Computed values

[rVV10] triclinic Nb2O2I3Br (P1): ΔH_f = -1.69 eV/atom
[TM] tetragonal CaFe2Al3 (P4/mmm), in the CaRu2Al3 lattice: electronic DOS in a window of about ±0.2 eV centered on the Fermi energy = 0.588 states/eV per atom, spin polarization near the Fermi level = -14.77 %, maximum atom-resolved spin moment = 1.861 Bohr magnetons
[DFT-PBEsol] trigonal Ga3BN3P (P3m1) (remark: without LO-TO splitting): maximum zone-center phonon frequency (no LO-TO splitting) = 906 cm-1
[DFT-PBEsol] SrGeSSe (P4/mmm): volume = 24.8 Å3/atom
[rMS-RPBEl] NbRuIrCo (Pmmm): volume = 13.7 Å3/atom
[PET-OMat-S (machine-learned potential)] tetragonal Co2NiAl (P4/mmm), -1% uniaxial strain parallel to [110]: volume = 11.3 Å3/atom
[DFT (r2SCAN)] tetragonal Pd2Ag2Al (I4/mmm), shear strain of +4.5% between the [100] and [001] directions: electronic DOS in a window of about ±0.2 eV centered on the Fermi energy = 0.252 states/eV per atom, E(ε) − E(0) = 5.902 meV atom⁻¹, shearing stress (τ) = 2.762 GPa
[PBE0] monoclinic CsRbK2Au2Sb2 (Pm), ε_biax = -0.5% in the (001) plane: theoretical energy band gap = 2.19 eV